r²SCAN run on amorphous mixed oxide of indium, gallium and zinc in the atomic proportions 2:1:1, O atom (bonded to 4 In; 2.82 Å from the defect) at an O vacancy holding two H (charge 0; as two H on metals; the missing O was bonded to 2 In and 2 Zn; nearest metals Zn at 2.0 Å, In at 2.1 Å, In at 2.2 Å, Zn at 2.5 Å and Zn at 3.4 Å) (remark: such values missed their lab check; a learned potential made the glass) finished: NQCC C_Q for ¹⁷O = 2.27 MHz, EFG tensor asymmetry = 0.59
LAK on r2SCAN geometries run on non-crystalline In-Ga oxide of metal composition In:Ga = 2:1, O atom (neighbours Ga at 1.90 Å (which has 5 O), Ga at 1.99 Å (4 O), In at 2.13 Å (6 O), In at 2.43 Å (6 O); 2.79 Å from the defect) at an O vacancy (charge +2; the missing O was bonded to 1 In and 2 Ga; nearest metals Ga at 2.3 Å, Ga at 2.4 Å, In at 2.4 Å, Ga at 3.1 Å and Ga at 3.1 Å) (remark: such values missed their lab check; a learned potential made the glass; the structure isn't a minimum in HSE06; includes a lasting rearrangement of the glass) finished: NQCC C_Q for ¹⁷O = -3.23 MHz, EFG tensor asymmetry = 0.42
HSE06 on r2SCAN geometries run on amorphous InGaZnO4 of low density (4.75 g/cm³), O atom (bonded to 1 In, 1 Ga and 1 Zn at 1.85 to 2.06 Å), defect-free, quenched sample 2 (remark: such values missed their lab check; a learned potential made the glass) finished: NQCC C_Q for ¹⁷O = 4.52 MHz
HSE06 on r2SCAN geometries run on amorphous mixed oxide of indium, gallium and zinc in the atomic proportions 5:1:3, O atom (bonded to 3 In; to 3 In and 1 Zn without the defect; 1.94 Å from the defect) at an O vacancy (charge +2; the missing O was bonded to 3 In and 1 Zn; nearest metals Zn at 2.1 Å, In at 2.5 Å, In at 2.8 Å, In at 2.9 Å and Zn at 3.2 Å) (remark: such values missed their lab check; a learned potential made the glass; includes a lasting rearrangement of the glass) finished: NQCC C_Q for ¹⁷O = 5.86 MHz
HSE06 on r2SCAN geometries run on amorphous In-Zn oxide (In:Zn = 5:1), O atom (bonded to 3 In at 2.13 to 2.20 Å), defect-free, quenched sample 1 (remark: such values missed their lab check; a learned potential made the glass) finished: NQCC C_Q for ¹⁷O = 2.22 MHz
r²SCAN run on amorphous mixed oxide of indium, gallium and zinc in the atomic proportions 4:2:3, O atom (bonded to 1 In, 1 Ga and 1 Zn at 1.79 to 2.03 Å), non-defective cell, melt-quench realization 6 (remark: such values missed their lab check; a learned potential made the glass) finished: NQCC C_Q for ¹⁷O = 5.86 MHz, EFG tensor asymmetry = 0.32
r²SCAN run on amorphous mixed oxide of indium, gallium and zinc in the atomic proportions 10:1:1, O atom (bonded to 4 In; 3.99 Å from the defect) at interstitial H (charge -1; as H on metal; nearest metals Zn at 1.8 Å, In at 2.0 Å, In at 2.1 Å, Zn at 3.2 Å and In at 3.3 Å) (remark: such values missed their lab check; a learned potential made the glass; usually not the lowest form at this charge) finished: NQCC C_Q for ¹⁷O = -0.89 MHz, EFG tensor asymmetry = 0.55
HSE06 on r2SCAN geometries run on amorphous In-Ga oxide (In:Ga = 1:2), O atom (bonded to 3 Ga; 3.03 Å from the defect) at an O vacancy (charge 0; the missing O was bonded to 2 In and 2 Ga; nearest metals Ga at 1.8 Å, In at 1.8 Å, Ga at 2.2 Å, In at 2.8 Å and Ga at 3.5 Å) (remark: such values missed their lab check; a learned potential made the glass; includes a lasting rearrangement of the glass; the sign means little, as η is near 1) finished: NQCC C_Q for ¹⁷O = 5.56 MHz
LAK on r2SCAN geometries run on non-crystalline In-Zn oxide of metal composition In:Zn = 1:2, O atom (bonded to 1 In and 2 Zn at 1.95 to 2.05 Å), non-defective cell, melt-quench realization 2 (remark: such values missed their lab check; a learned potential made the glass) finished: NQCC C_Q for ¹⁷O = 2.20 MHz
r²SCAN run on In2O3 with an amorphous structure, O atom (bonded to 4 In; 3.89 Å from the defect) at interstitial H (charge +1; as a hydroxyl; nearest metals In at 2.5 Å, In at 2.5 Å, In at 2.7 Å, In at 2.8 Å and In at 2.9 Å) (remark: such values missed their lab check; a learned potential made the glass) finished: NQCC C_Q for ¹⁷O = -1.57 MHz, EFG tensor asymmetry = 0.12
r2SCAN with semicore states run on amorphous mixed oxide of indium, gallium and zinc in the atomic proportions 3:1:2, O atom (bonded to 2 In, 1 Ga and 1 Zn at 1.87 to 2.45 Å), non-defective cell, melt-quench realization 7 (remark: such values missed their lab check; a learned potential made the glass) finished: NQCC C_Q for ¹⁷O = -2.98 MHz
HSE06 on r2SCAN geometries run on amorphous In-Ga oxide (In:Ga = 3:1), O atom (bonded to 3 In; 2.78 Å from the defect) at an O vacancy holding two H (charge 0; as two H on metals; the missing O was bonded to 3 In; nearest metals In at 1.9 Å, In at 2.1 Å, In at 2.1 Å, In at 3.7 Å and In at 3.7 Å) (remark: such values missed their lab check; a learned potential made the glass) finished: NQCC C_Q for ¹⁷O = 6.42 MHz